Simulation summary

one Ag interstitial in carbon-doped oxide (SiCOH) with a methyl-to-Si ratio of 1/3, q = 0, cell-to-cell mean; r²SCAN (remark: the glass is a bond-switching model); Bader charge of Ag (at the start of migration): 0.08 e; net spin moment (at the start of migration): 1 μB; distance from Ag to its nearest atom (at the start of migration): 2.88 Å; strain energy of the glass (at the start of migration): 0.01 eV
an extra Ag atom in organosilicate glass (SiCOH) with two methyl groups to three Si, charge +1, mean over cells; r²SCAN (remark: the glass is a bond-switching model); Bader charge of Ag (at the transition state of migration): 0.71 e; net spin moment (at the transition state of migration): 0.0 μB; distance from Ag to its nearest atom (at the transition state of migration): 2.11 Å; strain energy of the glass (at the transition state of migration): 0.53 eV